Calculated properties

## Sc₂PdCuGa₄ [Amm2, no. 38]
r2SCAN results
resistivity rise at 300 K: 0.36 % per K
resistivity at 77 K: 4.4 μΩ cm
resistivity of 8nm wire along best of three axes at 300 K: 41 μΩ cm
current weighted mean free path at 300 K: 10 nm
Drude lifetime at 300 K: 15 fs
electronic thermal conductivity by Wiedemann Franz at 300 K: 26 W/(m K)